According to BEEF-vdW on rescaled rev-vdW-DF2 geometries, a single substitutional Al impurity in the surface plane of Ti(0001) (remark: the same calculation in rev-vdW-DF2 missed its lab check on pure metals; magnetic, but relaxed without spin) has a ΔE$_{sub}$ (Al from Al(s), Ti to Ti(s)) of -1.31 eV and a segregation energy ΔE$_{seg}$ referenced to a like site 4.5 Å beneath the surface (negative values favour this site) of -0.32 eV.

At the BEEF-vdW on rescaled rev-vdW-DF2 geometries level, the B_Co defect 0.7 Å beneath the Si-terminated (111) surface of CoSi$_2$ (remark: the same calculation in rev-vdW-DF2 missed its lab check on pure metals; the thin clean slab is slightly more stable with its upper planes slid) shows a substitution energy of B for Co (B referenced to gas-phase BH$_3$ minus 3/2 H$_2$, Co to ferromagnetic bulk Co) of 0.42 eV and a segregation energy ΔE$_{seg}$ referenced to a like site 3.8 Å beneath the surface (negative values favour this site) of -0.29 eV.

At the r2SCAN+rVV10 on rescaled rev-vdW-DF2 geometries level, Cu substituting for one Ru atom at a depth of 4.2 Å in Ru(0001) (remark: the same calculation in rev-vdW-DF2 missed its lab check on pure metals) shows a ΔE$_{sub}$ (Cu from Cu(s), Ru to Ru(s)) of 0.83 eV.

At the PBEsol on r2SCAN geometries level, Ag_Zr substitutional defect in amorphous Cu$_{50}$Zr$_{50}$ (averaged over the different sites) (remark: not checked against measurements; a learned potential made the glass; only 1 site gave a value) shows a substitutional defect formation energy (bulk Ag and bulk Zr reservoirs) of 0.29 eV.

At the BEEF-vdW on rescaled rev-vdW-DF2 geometries level, one tin atom incorporated on the aluminum sublattice of NiAl at 2.1 Å below the Al/Ni-terminated (110) face (remark: the same calculation in rev-vdW-DF2 missed its lab check on pure metals) shows an energy to substitute tin for aluminum, with solid α-tin and solid aluminum as reservoirs of 1.61 eV and a segregation energy ΔE$_{seg}$ referenced to a like site 4.2 Å beneath the surface (negative values favour this site) of -0.06 eV.

At the r2SCAN meta-GGA level, Cu_W substitutional defect in amorphous W$_{64}$B$_{20}$N$_{16}$ (averaged over the different sites) (remark: not checked against measurements; a learned potential made the glass) shows a substitutional defect formation energy (bulk Cu and bulk W reservoirs) of 0.80 eV.

According to BEEF-vdW on rescaled rev-vdW-DF2 geometries, Mo in place of one Ni atom 3.8 Å below the Si-terminated NiSi2(111) surface (remark: the same calculation in rev-vdW-DF2 missed its lab check on pure metals) has a Mo-for-Ni substitutional energy E$_{subst}$ (reference states: pure solid Mo, pure ferromagnetic solid Ni) of 1.78 eV.

At the r2SCAN+rVV10 on rescaled rev-vdW-DF2 geometries level, one tin atom incorporated on the aluminum sublattice of IrAl at 2.2 Å below the Al/Ir-terminated (110) face (remark: the same calculation in rev-vdW-DF2 missed its lab check on pure metals) shows an energy to substitute tin for aluminum, with solid α-tin and solid aluminum as reservoirs of 2.64 eV and a segregation energy ΔE$_{seg}$ referenced to a like site 4.4 Å beneath the surface (negative values favour this site) of -0.40 eV.

According to RPBE on rescaled rev-vdW-DF2 geometries, the N_Ta defect 4.2 Å beneath the Si-terminated (10$\bar{1}$2) surface of TaSi$_2$ (N displaced from the lattice site after relaxation) (remark: the same calculation in rev-vdW-DF2 missed its lab check on pure metals) has a substitution energy of N for Ta (N referenced to gas-phase NH$_3$ minus 3/2 H$_2$, Ta to solid Ta) of 5.26 eV.

At the BEEF-vdW on rescaled rev-vdW-DF2 geometries level, the N_Nb defect 4.1 Å beneath the Si-terminated (10$\bar{1}$2) surface of NbSi$_2$ (N displaced from the lattice site after relaxation) (remark: the same calculation in rev-vdW-DF2 missed its lab check on pure metals) shows a substitution energy of N for Nb (N referenced to gas-phase NH$_3$ minus 3/2 H$_2$, Nb to solid Nb) of 5.28 eV.

According to rev-vdW-DF2, Mg in place of one W atom 4.4 Å below the W(110) surface (remark: this method missed its lab check on pure metals) has a ΔE$_{sub}$ (Mg from Mg(s), W to W(s)) of 1.19 eV.

According to r2SCAN+rVV10 on rescaled rev-vdW-DF2 geometries, Si substituting for one Cu atom at a depth of 5.4 Å in Cu(100) (remark: the same calculation in rev-vdW-DF2 missed its lab check on pure metals) has a ΔE$_{sub}$ (Si from Si(s), Cu to Cu(s)) of -0.34 eV.